1. Co6GeSi (Pmmn), (001) surface, slab: large: RPBE O adsorption energy (RPBE) 0.27 eV
2. orthorhombic Co₃Au₂HgSn₂ (Fmmm), (001)-oriented surface: RPBE O adsorption energy (RPBE) 2.53 eV, OOH adsorption energy (RPBE) 4.42 eV, RPBE adsorption energy of O relative to that of OOH -1.89 eV
3. TiAu12 (Im-3), (110) surface: RPBE O adsorption energy (RPBE) 2.78 eV, CO adsorption energy (RPBE) -0.67 eV, RPBE adsorption energy of O relative to that of CO 3.45 eV
4. tetragonal AgZn₂InS₄ (I-42m), (101)-oriented surface: RPBE O adsorption energy (RPBE) 2.06 eV
5. tetragonal LiCu₃ (I4/mmm), (112)-oriented surface: RPBE (remark: relaxed again to a volume 9% larger than its try's) O adsorption energy (RPBE) -0.03 eV, CO adsorption energy (RPBE) -0.66 eV, RPBE adsorption energy of O relative to that of CO 0.64 eV
6. orthorhombic Y₂CdGa₃Ge (Cmcm), (010)-oriented surface: RPBE O adsorption energy (RPBE) -0.73 eV
7. spinel CdCr2O4 (Fd-3m), (100) surface: RPBE O adsorption energy (RPBE) 0.70 eV, CO adsorption energy (RPBE) -0.45 eV, RPBE adsorption energy of O relative to that of CO 1.15 eV
8. cubic Ni₃Bi₂S₂ (I2₁3), (110)-oriented surface: RPBE O adsorption energy (RPBE) 0.68 eV, CO adsorption energy (RPBE) -1.75 eV, RPBE adsorption energy of O relative to that of CO 2.44 eV
9. tetragonal Pd₃Te (I-4), (110)-oriented surface: RPBE O adsorption energy (RPBE) 2.12 eV, OOH adsorption energy (RPBE) 4.30 eV, RPBE adsorption energy of O relative to that of OOH -2.17 eV
10. trigonal PbIr₂O₆ (P-31m), (0001)-oriented surface: RPBE (remark: relaxed again to a volume 9% larger than its try's) O adsorption energy (RPBE) 3.35 eV, Cl adsorption energy (RPBE) 0.21 eV, difference in energy of adsorption (O minus Cl) at the GGA-RPBE level 3.14 eV
11. orthorhombic LiRh₃O₆ (Pnma), (101)-oriented surface: RPBE O adsorption energy (RPBE) 2.01 eV, Cl adsorption energy (RPBE) -0.57 eV, difference in energy of adsorption (O minus Cl) at the GGA-RPBE level 2.57 eV
12. orthorhombic GaZr₄P₂Te₄ (Pmma), (100)-oriented surface: RPBE O adsorption energy (RPBE) 1.55 eV
13. tetragonal MgSnSb₂ (I-42d), (110)-oriented surface: RPBE O adsorption energy (RPBE) -0.21 eV, CO adsorption energy (RPBE) -0.25 eV, RPBE adsorption energy of O relative to that of CO 0.04 eV
14. tetragonal Mg₂NiIn₈ (P4/mmm), (001)-oriented surface: RPBE (remark: relaxed again to a volume 9% larger than its try's) O adsorption energy (RPBE) -0.65 eV, C adsorption energy (RPBE) 3.42 eV, difference in energy of adsorption (C minus O) at the GGA-RPBE level 4.07 eV
15. trigonal Ac₂Pd₆Si (P-3m1), (0001)-oriented surface: RPBE O adsorption energy (RPBE) 0.85 eV, CO adsorption energy (RPBE) -0.58 eV, RPBE adsorption energy of O relative to that of CO 1.43 eV
16. MgCu3 (Pm-3m), (111) surface: RPBE (remark: relaxed again to a volume 8% larger than its try's) O adsorption energy (RPBE) 0.26 eV, CO adsorption energy (RPBE) -0.50 eV, RPBE adsorption energy of O relative to that of CO 0.76 eV